Simulation summary

compound; space group; experiment; functional; remark; result
Fm-3m CaF2(111)/Pmn21 Ag3PSe4(010); -; -; r²SCAN+rVV10 with HSE06 band edges; -; "valence-band edge of CaF2 above that of Ag3PSe4 -4.04 eV; conduction-band edge of CaF2 above that of Ag3PSe4 4.13 eV"
hexagonal CoRe2Ta3Si3; P-62m, no. 189; -; r²SCAN; the magnetic order is undecided; "highest magnetic moment on any atom 1.08 μ_B; μ_0M_s 0.00 T; absolute spin polarisation at the Fermi level 0.00 %; energy by which FM order is favored over the best competing order -3.8 meV per magnetic atom"
Pm-3m ScAl3(111) on Fm-3m NaBr(100), fit 2; -; -; r²SCAN+rVV10; -; "shortest interfacial contact distance 3.26 Å; dipole-induced potential shift at the interface 0.821 eV"
interface of In0.875Ga0.125As with Al0.6875Ga0.3125As0.25Sb0.75, coherently strained to (001)-oriented In0.375Al0.625As; -; -; HSE06+SOC; -; "conduction-band edge of Al0.6875Ga0.3125As0.25Sb0.75 above that of In0.875Ga0.125As 1.04 eV; valence-band edge of In0.875Ga0.125As above that of Al0.6875Ga0.3125As0.25Sb0.75 -0.303 eV; theoretical bandgap of In0.875Ga0.125As 0.376 eV; theoretical bandgap of Al0.6875Ga0.3125As0.25Sb0.75 1.11 eV"
film of Fm-3m Xe(111) on P-3m1 SrMg2As2(0001); -; -; r²SCAN+rVV10; -; "work per unit area to separate the interface into two free surfaces 0.171 J/m2; shortest interfacial contact distance 3.43 Å; dipole-induced potential shift at the interface -0.854 eV"
Fd-3m MgCu2(100) on F-43m ZnS(110); -; -; r²SCAN+rVV10; this method failed a lab check: work of separation; work per unit area to separate the interface into two free surfaces 1.16 J/m2
film of Fm-3m NaBr(110) on I-42d AgAlSe2(101); -; -; r²SCAN+rVV10; -; "work per unit area to separate the interface into two free surfaces 0.479 J/m2; shortest interfacial contact distance 2.40 Å; dipole-induced potential shift at the interface -1.69 eV"
film of P42/mnm IrO2(100) on Pnma Ru2Si(010); -; -; r²SCAN+rVV10; -; "work per unit area to separate the interface into two free surfaces 3.34 J/m2; shortest interfacial contact distance 1.68 Å; contact potential difference V_CPD 1.16 eV"
Cd2SeTe(110) contacted by Au; -; -; r²SCAN with HSE06 band edges; "this method failed a lab check: a barrier's change between two contacts on one III–V crystal; this method failed a lab check: a barrier's change between two nitrides or other such compounds on Si or Ge"; "electron Schottky barrier 0.0968 eV; hole Schottky barrier 1.00 eV"
In2AsP(110) contacted by Y3Si5; -; -; r²SCAN with HSE06 band edges; "this method failed a lab check: a barrier's change between two contacts on one III–V crystal; this method failed a lab check: a barrier's change between two nitrides or other such compounds on Si or Ge"; "electron Schottky barrier -0.350 eV; hole Schottky barrier 1.10 eV"
film of Pbam Ca2SnO4(010) on Pnma LaGaO3(110); -; -; r²SCAN+rVV10; -; "work per unit area to separate the interface into two free surfaces 1.79 J/m2; shortest interfacial contact distance 1.95 Å; dipole-induced potential shift at the interface -1.34 eV"
Ia-3 Sc2O3(110) on Ia-3 Lu2O3(110); -; -; r²SCAN+rVV10 with HSE06 band edges; -; "valence-band edge of Sc2O3 above that of Lu2O3 0.0486 eV; conduction-band edge of Sc2O3 above that of Lu2O3 0.0181 eV"
I4/mmm In(101) deposited on F-43m ZnTe(110); -; In on ZnTe: Schottky barrier for holes = 1 eV (film, 1e+18 carriers per cm³, p-type, N-doped, diode ideality factor near 2, capacitance-voltage); r²SCAN+rVV10 with HSE06 band edges; this method failed a lab check: a barrier's change between two metals on one substrate; "electron Schottky barrier 1.21 eV; hole Schottky barrier 0.821 eV"
film of Fm-3m Au(111) on P63/mmc LiNbO2(0001); -; -; r²SCAN+rVV10; this method failed a lab check: work of separation; work per unit area to separate the interface into two free surfaces 1.15 J/m2
a-SiO2/Os interface; -; -; r²SCAN with HSE06 band edges; "a learned potential made the glass; doubtful"; hole Schottky barrier 4.60 eV
orthorhombic Al2GaInN4; Pmn21, no. 31; -; r²SCAN+rVV10; -; "shear modulus 102 GPa; elastic modulus 259 GPa"
I4mm BaSrTi2O6(100) [perovskite (110)] on P-4m2 AlInAs2(112) [zincblende (110)]; -; -; r²SCAN+rVV10; -; "work per unit area to separate the interface into two free surfaces 1.37 J/m2; shortest interfacial contact distance 1.80 Å; dipole-induced potential shift at the interface -1.90 eV"
P42/nmc HfO2(101)/P42/nmc ZrO2(101); -; -; r²SCAN+rVV10 with HSE06 band edges; -; "valence-band edge of HfO2 above that of ZrO2 0.0764 eV; conduction-band edge of HfO2 above that of ZrO2 0.688 eV"
film of P-3m1 La2O3(0001) on P4mm BaTiO3(100); -; -; r²SCAN+rVV10; -; "work per unit area to separate the interface into two free surfaces 1.55 J/m2; shortest interfacial contact distance 1.81 Å; dipole-induced potential shift at the interface -0.898 eV"
film of Pa-3 CuS2(100) on Fm-3m CaSe(100); -; -; r²SCAN+rVV10; -; "shortest interfacial contact distance 2.83 Å; dipole-induced potential shift at the interface 0.758 eV"
film of I4/mmm In(101) on F-43m GaSb(111)B, lattice match 2; -; -; r²SCAN+rVV10; -; "shortest interfacial contact distance 2.71 Å; dipole-induced potential shift at the interface -0.586 eV"
film of Pmna PdP2O6(210) on P63/mmc BN(0001); -; -; r²SCAN+rVV10; -; "work per unit area to separate the interface into two free surfaces 0.204 J/m2; shortest interfacial contact distance 2.62 Å; dipole-induced potential shift at the interface 1.02 eV"
Fm-3m NaF(100)/I23 Bi12SiO20(100); -; -; r²SCAN+rVV10 with HSE06 band edges; -; "valence-band edge of NaF above that of Bi12SiO20 -2.41 eV; conduction-band edge of NaF above that of Bi12SiO20 3.06 eV"
F-43m BeSe(110)/F-43m ZnS(110); -; -; r²SCAN+rVV10 with HSE06 band edges; -; "valence-band edge of BeSe above that of ZnS 0.405 eV; conduction-band edge of BeSe above that of ZnS 0.337 eV"
tetragonal PtIr2Er (111) surface; P4/mmm, no. 123; -; PBEsol; -; work function φ 4.3 eV
Pnma SrHfO3(010) on C2/m AlNbO4(001); -; -; r²SCAN+rVV10 with HSE06 band edges; -; "valence-band edge of SrHfO3 above that of AlNbO4 0.533 eV; conduction-band edge of SrHfO3 above that of AlNbO4 1.16 eV"
Immm CsO(011)/Pm-3m CsPbF3(100); -; -; r²SCAN+rVV10 with HSE06 band edges; -; "valence-band edge of CsO above that of CsPbF3 1.20 eV; conduction-band edge of CsO above that of CsPbF3 1.67 eV"
Fm-3m NaBr(110)/F-43m CdSe(110), lattice match 3; -; -; r²SCAN+rVV10 with HSE06 band edges; -; "valence-band edge of NaBr above that of CdSe -1.65 eV; conduction-band edge of NaBr above that of CdSe 2.29 eV"
Fm-3m Xe(100) on F-43m CdTe(100); -; -; r²SCAN+rVV10 with HSE06 band edges; -; "valence-band edge of Xe above that of CdTe -2.78 eV; conduction-band edge of Xe above that of CdTe 2.90 eV"
InAs(110) contacted by TiN; -; -; r²SCAN with HSE06 band edges; "this method failed a lab check: a barrier's change between two contacts on one III–V crystal; this method failed a lab check: a barrier's change between two nitrides or other such compounds on Si or Ge"; "electron Schottky barrier -0.395 eV; hole Schottky barrier 0.645 eV"
film of Fm-3m TiN(100) on Fm-3m Rb2O(100); -; -; r²SCAN+rVV10; -; "shortest interfacial contact distance 3.39 Å; dipole-induced potential shift at the interface 1.35 eV"
film of P42/mnm GeO2(100) on Fd-3m Si(100); -; -; r²SCAN+rVV10; -; "shortest interfacial contact distance 1.68 Å; dipole-induced potential shift at the interface 1.07 eV"